With r²SCAN, we obtain for IrLi4O6Sn in C2 an electron DOS mass mde of 15 m_0, an electron effective density of states (Nc) at room temperature of 1.5e+21 cm⁻³, an E(next same-spin CB) − E(lowest CB) of 2.66 eV, a hole effective mass mp* of 3.7 m_0, a mh* (DOS) of 3.9 m_0 and an effective density of states in the valence band at room temperature of 1.9e+20 cm⁻³.
Calculations on C6H16FeN2O6P2 in P-1 with r2SCAN+rVV10 yield an electron DOS mass mde of 20 m_0, an electron effective density of states (Nc) at room temperature of 2.3e+21 cm⁻³, a spacing of the two lowest CBs of 0.01 eV, a hole effective mass mp* of 26 m_0, a mh* (DOS) of 14 m_0 and an effective density of states in the valence band at room temperature of 1.3e+21 cm⁻³.
With r²SCAN, we obtain for Ba2CdO6Pu in P2_1/c an electron DOS mass mde of 16 m_0, an electron effective density of states (Nc) at room temperature of 1.6e+21 cm⁻³, an E(next same-spin CB) − E(lowest CB) of 0.00 eV, a hole effective mass mp* of 18 m_0, a mh* (DOS) of 8.7 m_0 and an effective density of states in the valence band at room temperature of 6.4e+20 cm⁻³.
Calculations on BrCdCl4Ga in C2/m with r2SCAN+rVV10 yield an electron DOS mass mde of 0.56 m_0, an electron effective density of states (Nc) at room temperature of 1e+19 cm⁻³, a spacing of the two lowest CBs of 0.62 eV, a hole effective mass mp* of 2.1 m_0, a mh* (DOS) of 4.5 m_0 and an effective density of states in the valence band at room temperature of 2.4e+20 cm⁻³.
Calculations on LaNp2O9Rb3 in P-3m1 with r²SCAN yield an electron DOS mass mde of 8.3 m_0, an electron effective density of states (Nc) at room temperature of 6e+20 cm⁻³, an E(next same-spin CB) − E(lowest CB) of 0.00 eV, a mh* (DOS) of 39 m_0, an effective density of states in the valence band at room temperature of 6.1e+21 cm⁻³ and an energy separation to the next valence band of the same spin of 0.42 eV.
Calculations on CdCo2F6 in P-31m with r2SCAN+U yield an electron DOS mass mde of 0.50 m_0, an electron effective density of states (Nc) at room temperature of 8.7e+18 cm⁻³, an E(next same-spin CB) − E(lowest CB) of 0.79 eV, a hole effective mass mp* of 15 m_0, a mh* (DOS) of 18 m_0 and an effective density of states in the valence band at room temperature of 1.9e+21 cm⁻³.
With r2SCAN+rVV10, we obtain for AlICl6 in P21 an electron DOS mass mde of 9.1 m_0, an electron effective density of states (Nc) at room temperature of 6.9e+20 cm⁻³, a spacing of the two lowest CBs of 0.00 eV, a hole effective mass mp* of 4.7 m_0, a mh* (DOS) of 4.3 m_0 and an effective density of states in the valence band at room temperature of 2.2e+20 cm⁻³.
With r2SCAN+rVV10, we obtain for C30H30N6O4 in P-1 an electron DOS mass mde of 7.8 m_0, an electron effective density of states (Nc) at room temperature of 5.5e+20 cm⁻³, a spacing of the two lowest CBs of 2.26 eV, a hole effective mass mp* of 5.1 m_0, a mh* (DOS) of 4.7 m_0 and an effective density of states in the valence band at room temperature of 2.6e+20 cm⁻³.
Calculations on InNaNpS4 in Imma with r2SCAN+rVV10 yield an electron DOS mass mde of 8.9 m_0, an electron effective density of states (Nc) at room temperature of 6.6e+20 cm⁻³, an E(next same-spin CB) − E(lowest CB) of 0.18 eV, a hole effective mass mp* of 8.6 m_0, a mh* (DOS) of 11 m_0 and an effective density of states in the valence band at room temperature of 9.3e+20 cm⁻³.
With r²SCAN, we obtain for monazite-type lead(II) selenate an electron DOS mass mde of 1.1 m_0, an electron effective density of states (Nc) at room temperature of 2.8e+19 cm⁻³, a spacing of the two lowest CBs of 0.00 eV, a hole effective mass mp* of 2.9 m_0, a mh* (DOS) of 5.8 m_0 and an effective density of states in the valence band at room temperature of 3.5e+20 cm⁻³.
Calculations on F5SbSr in Pbcm with r²SCAN yield an electron DOS mass mde of 0.75 m_0, an electron effective density of states (Nc) at room temperature of 1.6e+19 cm⁻³, a spacing of the two lowest CBs of 0.05 eV, a hole effective mass mp* of 3.7 m_0, a mh* (DOS) of 3.8 m_0 and an effective density of states in the valence band at room temperature of 1.9e+20 cm⁻³.
Calculations on RbNa7Co2O6 in C2/m with r²SCAN yield an electron DOS mass mde of 0.86 m_0, an electron effective density of states (Nc) at room temperature of 2e+19 cm⁻³, an E(next same-spin CB) − E(lowest CB) of 0.30 eV, a mh* (DOS) of 23 m_0, an effective density of states in the valence band at room temperature of 2.8e+21 cm⁻³ and an energy separation to the next valence band of the same spin of 0.04 eV.